r2SCAN+rVV10 gives the band of the C-H stretch of CH3 bonded to N (the 2nd highest in wavenumber of 3 such; one mode per cell) at the reacting site after the step Ti(NMe2)4 → Ti(NMe2)3* + NMe2* on Ru(0001)-(2×2)-O (hcp hollow, 1/4 ML) (lateral cell size 1.0 nm²) (remark: such values missed their lab check in r2SCAN+rVV10; the product may have lower forms) a ν̃_harm of 2756 cm⁻¹, an anharmonic wavenumber estimated from a Morse potential of 2621 cm⁻¹ and a harmonic wavenumber ν̃ of the deuterated analogue (D instead of H) of 2009 cm⁻¹.

r2SCAN gives an In atom (bonded to 5 O and 1 H; to 5 O without the defect; 2.08 Å from the defect) at an O vacancy holding one H (charge +1; as H on metal; the missing O was bonded to 2 In and 1 Ga; nearest metals Ga at 1.9 Å, In at 2.1 Å, In at 2.7 Å, In at 3.3 Å and In at 3.5 Å) in amorphous In-Ga oxide (In:Ga = 2:1) (remark: not checked against measurements; a learned potential made the glass; without the cell's charged background, about 0.2 eV higher per unit of positive charge; with the core hole its sign may differ) an initial-state In 1s core-level binding energy shift relative to the In average in the defect-free film of 0.72 eV and an initial-state In 1s core-level binding energy shift relative to the same atom in the defect-free structure of 0.59 eV.